Simulation summary

- V_Si near the interface of SiO2 on the 4H polytype of SiC, (1-100) face, 3.8 Å inside the 4H-SiC as measured from interface 2, site with 4 bonds to C: hybrid DFT (HSE06) (remark: one site in one model; a metastable level; the defect moves or rebonds away from this site; this method missed its lab check; includes rebonding) vertical level above valence band of 4H-SiC (charge 0 to -1) 2.95 eV, relaxation energy after the vertical transition (charge 0 to -1) 0.51 eV, vertical level above valence band of 4H-SiC (charge -1 to 0) 1.04 eV, relaxation energy after the vertical transition (charge -1 to 0) 1.40 eV, mass-weighted displacement ΔQ between the charge states (0/-1) 9.9 amu^½ Å
- hydroxylated wurtzite ZnO(0001), with 5.6 bridging OH per nm², F atom (in ClF2; bonded to Cl; accepting an H bond from O) of reacted ClF3 (split into ClF2 (on O and Zn) and F (on Zn)), coverage 0.92 per nm²: r2SCAN ΔSCF on r2SCAN+rVV10 geometries (remark: its lab check passed, but had no case like this; the slab has an unscreened polarization field; the slab's own field lowers the top's lines by roughly 0.2 eV against the substrate's; other products may be lower; less sure, as electrons probably drifted into a level that the hole pulls down) core-level F 1s binding energy (from the vacuum level of the adsorbate-free surface, calibrated to one measured line) 688.04 eV
- a-HfO2-coated a-InGaZn4O7, Hf atom (bonded to 7 O at 1.96 to 2.43 Å; 1.9 Å from the defect's centre; 4.8 Å into the amorphous HfO2 from the interface) at an O vacancy (charge +2; 3.7 Å into the amorphous HfO2 from the interface) in a stack: PBEsol ΔSCF on HSE06 geometries (remark: atoms' shifts narrowly missed their lab check; one small model of the interface; includes a wider rearrangement of the stack; atoms move off their sites; the defect has rebonded away from its first site; the frozen core made Hf's shifts 21% too large in test molecules) core-level Hf 4f binding-energy shift (relative to the same atom without the defect) 0.41 eV, initial-state part of the Hf 4f shift (relative to the same atom without the defect) 0.41 eV, final-state (screening) part of the Hf 4f shift (relative to the same atom without the defect) 0.00 eV
- monoclinic zirconium oxide, fluorine-titanium pair (F_O–Ti_Zr), charge -1, spin 1, on the O site with 3 Zr at a mean 2.09 Å, about C1 symmetry, nucleus: Zr with 7 O at 2.09 to 2.27 Å, 3.28 Å from the atom with the most spin: DD-PBE0 on HSE06 geometries (remark: not checked against measurements) quadrupole coupling eQVzz/h of ⁹¹Zr 14.2 MHz